First-principles data

HSE06+D3(BJ) predicts that a Te dopant on an I site in hexagonal Ti2Cl3I3 (P-62m) (1 in 9) (remark: doubtful) has a theoretical maximum gap around the Fermi energy of 0.366 eV.
r2SCAN+SOC gives the (100) face of tetragonal TiTa8 intermetallic (I4/mmm) (19.6 Å film) (remark: doubtful: it includes the strain energy of another functional's geometry) a surface energy γ of 2.72 J/m2.
PET-MAD-S 1.6 (machine-learned potential) predicts that Y6C2N (C2/m) (remark: without LO-TO splitting) has a highest-frequency Γ mode without LO–TO splitting of 455 cm⁻¹.
DFT-PBEsol gives a neutral Au antisite on the Ta site in tetragonal Hf2TaAu intermetallic (P4/mmm) (32-atom cell) (remark: doubtful: it relaxed to a cell whose proportions differ from the given one's by over 8%) a D(E) averaged from about 0.4 eV below to about 0.4 eV above E_F of 0.944 states/eV per atom.
SevenNet-l3i5 (machine-learned potential) predicts that Ti2MnCo6As6 (R-3) has a Voigt–Reuss–Hill shear modulus of 20.31 GPa, a VRH Young's modulus of 57.09 GPa, a largest normal-mode wavenumber at the simulation cell's Brillouin-zone center of 279.4 cm⁻¹, a TiCo2As2–MnCo2As2 mixing energy (P-3m1 endmembers as reference) of -14.85 meV per atom, a Poisson's ratio (Hill) of 0.406 and a polycrystalline longitudinal sound velocity of 4.181 km/s.
r2SCAN+SOC gives a neutral Sc vacancy (site 2 of 2) in MgSc2TaN4 (P2/m) (32-atom cell) a D(E) averaged from about 0.4 eV below to about 0.4 eV above E_F of 0.053 states/eV per atom.
DFT-r2SCAN gives Ag substituting for Cd (site 1 of 3) in Cd3Zn2S4Te (C2) (1 in 9) a length of lattice vector a of 5.729 angstrom, a cell parameter along the b axis of 29.80 angstrom, a unit-cell edge length c of 3.970 angstrom, an average bond length at the dopant site (4 nearest neighbors) of 2.638 angstrom and a relative variation of the volume per atom of -0.954 %.
r2SCAN+D3(BJ) gives a neutral Sr vacancy in Sr2YAsO6 (R-3) (30-atom cell, from the pure elements) an energy of formation of 9.73 eV.